PET-OMAD-S (machine-learned potential) run on SiGe(11-20) surface (P3m1), 8.0 Å film, hydrogen-capped finished: surface energy referenced to the bulk and molecular H2 = 0.219 J/m^2
PBEsol run on lonsdaleite Ge(11-20) surface, 6.0 Å film, hydrogen-capped finished: surface energy referenced to the bulk and molecular H2 = 0.363 J/m^2
PBE+D3 run on 3C-SiC (F-43m), (110) surface, 15.5 Å film, hydrogen-capped (remark: doubtful: it includes the strain energy of another functional's geometry) finished: surface energy referenced to the bulk and molecular H2 = 0.074 J/m^2